When the calcium gallium aluminum sulfide CaGaAlS4 (space group P4/nbm) is calculated with PET-OMAD-S (machine-learned potential), the cell volume per atom is 21 Å³ per atom.
When the cesium lithium nickel fluoride CsLiNiF6 (space group P312) (on the lattice of CsLiPdF6) is calculated with HSE06, the lowest q = 0 optical phonon frequency ν_opt (minus sign if imaginary) is 41.68 cm^-1.
We ran PET-OMat-S+D3(BJ) (machine-learned potential) on Mg3HgSe3Te (space group P3m1) (+2.4% biaxial strain in the (11-20) plane) and found that its strain energy per atom is 5.990 meV atom⁻¹ and its average in-plane normal stress (+ tensile, − compressive) is 1.454 GPa.
When the magnesium mercury zinc telluride MgHg2Zn2Te5 (space group R3m) is calculated with PET-OMat-S (machine-learned potential), the polycrystalline shear modulus in the Voigt-Reuss-Hill approximation is 15.09 GPa, the modulus of elasticity (Hill average) is 39.76 GPa, the C11 is 59.44 GPa, the C12 is 25.60 GPa, the C13 is 22.35 GPa and the C33 is 67.46 GPa.
We ran PET-OMat-S (machine-learned potential) on L21 AlPd2Zr and found that its ΔE_f is -0.8 eV atom⁻¹.
We ran HSE06 on CaSr3S4 (space group P4/mmm) (-1.5% biaxial strain in the (100) plane) and found that its calculated E_g (direct) is 3.328 eV.
When ScGeO (space group P4/nmm) is calculated with PBEsol, the ΔE_f is -2.0 eV atom⁻¹.
When Ba3HfZrTiO9 (space group P3m1) (-1% biaxial strain in the (0001) plane) is calculated with M06-SX, the calculated energy gap is 4.7 eV.